Calculated properties

| Crystal | Space group | Case | Method | Remark | Result |
|---|---|---|---|---|---|
| CrN2 | P6_3/mmc, no. 194 | - | r²SCAN | - | mass density 5.69 g/cm3; ΔE vs. competing phases 235 meV/atom; cohesive energy per atom 4.70 eV per atom |
| chalcopyrite LiAlTe2 | - | - | HSE06 | - | a-axis lattice thermal conductivity at room temperature (BTE, HSE06) 6.61 W/mK; lattice thermal conductivity along the b axis at room temperature from the Boltzmann transport equation with HSE06 6.61 W/mK; HSE06 κ_ph(300 K) along the crystallographic c axis from the Peierls–Boltzmann equation 8.74 W/mK; phonon mean free path at 50% cumulative lattice thermal conductivity at room temperature (BTE, HSE06) 137.0 nm; mean phonon thermal conductivity κ_ph at room temperature for isotopically pure material (Boltzmann transport, HSE06) 7.60 W/mK; four-phonon scattering fraction for heat-carrying phonons at room temperature (BTE, HSE06) 15.2 % |
| CuCdGaS3 | C222_1, no. 20 | - | HSE06 | - | E_form -0.73 eV per atom |
| Sc3MgN | Pm-3m, no. 221 | - | PBEsol with the coupling to phonons | - | Sommerfeld constant γ 28.08 mJ/(mol K²) |
| CaAl2O4 | P21/m | - | r²SCAN, harmonic | - | lowest optical phonon frequency ω_opt(Γ) in r2SCAN (< 0 if imaginary) 157 cm-1; highest Γ-point phonon frequency without LO-TO splitting (r2SCAN) 756 cm-1; minimum r2SCAN phonon frequency at cell-doubling zone-boundary points (negative if imaginary) 76 cm-1; largest-magnitude imaginary frequency in the r2SCAN phonon spectrum (shown as negative, 0 if none) 0 cm-1; highest phonon frequency calculated with r2SCAN 843 cm-1; average phonon frequency (r2SCAN) 444 cm-1 |
| kesterite Ag2ZnSiS4 | - | - | r²SCAN+rVV10 | - | net magnetic moment μ 0.00 μB per atom |
| VW2MnB4 | Pmm2, no. 25 | - | phonons alone in PBEsol, with the spins held in order, at 300 K | - | electron MFP for e-ph scattering ℓ_e-ph(300 K) 6.5 nm; phonon-limited electrical resistivity at room temperature 19.44 μΩ cm |
| AgCd2AlTe4 | I-42m | (102) surface | r²SCAN+rVV10 | - | ionisation energy 5.46 eV |
| HfCo3Al2 | P-3m1, no. 164 | - | G0W0@r²SCAN | - | hot-electron lifetime at 2 eV (G0W0) 6.3 fs; G₀W₀ IMFP for 2 eV electrons 1.72 nm; G₀W₀ IMFP for 5 eV electrons 1.2 nm; G0W0 hole lifetime at 2 eV 6.2 fs; inelastic scattering length of holes at 2 eV in the G0W0 approximation 0.4 nm |
| (201)-oriented HfTi5N5 surface | C2/m, no. 12 | - | r²SCAN | - | E_surf 2.10 J m⁻² |
| Y2Zr2Rh | I4/mmm, no. 139 | - | r²SCAN | - | mass density 6.27 g/cm3; ΔE vs. competing phases 198 meV/atom; cohesive energy per atom 5.22 eV per atom; D(E_F) 1.22 per eV per atom |
| (111)-oriented NbMo4 surface | C2/m, no. 12 | - | r²SCAN | - | electron work function 4.49 eV |
| Ag3AuTe2 | I4132 | (111) surface | r²SCAN | - | E_surf 0.34 J m⁻² |
| Mg3V2O8 | Cmce | - | r²SCAN | - | cell volume per atom 10.9 Å³ per atom |
| Ba2MnTe3 | Pnma, no. 62 | - | r²SCAN | - | mass density 5.30 g/cm3; ΔE vs. competing phases -8 meV/atom; cohesive energy per atom 3.98 eV per atom |
| Na3V3O8 | P-3 | - | r²SCAN+U | - | mass density 3.31 g/cm3; ΔE vs. competing phases 26 meV/atom |
| NaSnN | P6_3mc, no. 186 | - | HSE06+D3 | - | net magnetic moment μ 0.00 μB per atom |
| SiTe | R3m, no. 160 | - | r²SCAN+rVV10 | - | cell volume per atom 24.8 Å³ per atom |
| NiAs-type CuSn | P63/mmc | - | r²SCAN | - | net magnetic moment μ 0.00 μB per atom |
| RbLiHgTe2 | I-4m2, no. 119 | - | r²SCAN+rVV10 | - | mass density 5.77 g/cm3; ΔE vs. competing phases -32 meV/atom; cohesive energy per atom 2.52 eV per atom |
| (010)-oriented Sr2Au5Zn5 surface | Cmmm, no. 65 | - | r²SCAN | - | E_surf 0.88 J m⁻² |
| Nd2Fe15Co2 | R-3m, no. 166 | - | r²SCAN | 4f moments left out | maximum on-site magnetic moment 2.86 μ_B; magnetization 1.84 T; absolute value of the spin polarization at E_F 53 %; E(lowest non-FM order) − E(FM) 171 meV per magnetic atom |
| NaSrVF6 | P2_12_12_1, no. 19 | - | r²SCAN+U, with HSE06's ε∞ | - | frequency of the highest optical mode at the Γ point (LO–TO splitting included) 608 cm-1 |
| Zn4TeS3 | Pmn2_1, no. 31 | - | HSEsol | without LO-TO splitting | highest optical phonon frequency at Γ 327 cm-1 |